Calculated properties

We ran r2SCAN shifted to the HSE06 gap on Cs2KAsO4 in P2_1/m and found that its refractive index in the long-wavelength limit is 1.65, its optical permittivity ε_opt is 2.71, its optical constant n at 589 nm is 1.67, its long-wavelength refractive-index anisotropy is 0.013, its birefringence at 589 nm is 0.014 and its Abbe no. is 51.
When Sr5Al2Sb6 in Pbam is calculated with r2SCAN+rVV10, the number of electrons in occupied 3p states per Al atom is 2.0, the number of electrons in occupied 5s states per Sb atom is 1.7, the centroid of the occupied Sb 5s PDOS (E_VBM = 0) is -9.03 eV, the number of electrons in occupied 5p states per Sb atom is 4.3 and the centroid of the occupied Sb 5p PDOS (E_VBM = 0) is -2.03 eV.
We ran DFT-r2SCAN on Tm2YbS4 in Pnma and found that its elastic tensor component C11 is 120 GPa, its elastic tensor component C12 is 43.1 GPa, its elastic tensor component C13 is 54.7 GPa, its elastic tensor component C22 is 155 GPa, its elastic tensor component C23 is 34.8 GPa and its elastic tensor component C33 is 123 GPa.
When Cr3Pt12Al in P4/mmm is calculated with DFT-r2SCAN, the computed energy gap including spin-orbit interaction is 0.00 eV.
When Sr2Pt3Ge5 in Ibam is calculated with DFT-r2SCAN, the real dielectric function ε1(633 nm) is -3.3 and the imaginary part of the dielectric constant at a wavelength of 633 nm is 16.
When La5Zn2N2 in Ima2 is calculated with r2SCAN+rVV10, the average QTAIM charge of La is 1.36 e, the average QTAIM charge of Zn is -1.58 e and the average QTAIM charge of N is -1.81 e.
We ran DFT-r2SCAN on Ba2MnPt4Sn3 in P-4m2 and found that its avg. Bader vol. (Ba) is 25.3 Å3, its avg. Bader vol. (Mn) is 14.9 Å3, its avg. Bader vol. (Pt) is 27.2 Å3 and its avg. Bader vol. (Sn) is 21.0 Å3.
When Ba2MnHfSe5 in Cmc21 is calculated with DFT-HSE06, the computed bandgap energy is 1.46 eV.